Calculated properties

When a Sn dopant on a Ge site (Sn_Ge) in NiPdGe (space group P4/nmm) (1 of 8 replaced) is calculated with r2SCAN+SOC (remark: doubtful: it includes the strain energy of another functional's geometry), the substitution energy is 0.6 eV.